r2SCAN+rVV10 gives the band of the O-H stretch of weakly hydrogen-bonded OH bonded to Si and Y (one mode per cell) at the reacting site after the step Y-O-H* + HfCl4 → Y-O-HfCl3* + HCl (earlier: YCp3 binds at O-H and loses Cp as CpH, then H2O replaces the grafted group's Cp with OH, releasing CpH (twice)) on α-cristobalite SiO2(101) slab bearing 4.9 single silanols (≡Si-OH) per square nanometer of surface (cell covering 1.6 square nanometres) (remark: such values missed their lab check in r2SCAN+rVV10; one OH had gained or lost an atom beforehand, which the equation doesn't show; the product may have lower forms) a ν̃_harm of 3631 1/cm and an ω_harm (D in place of H) of 2646 1/cm.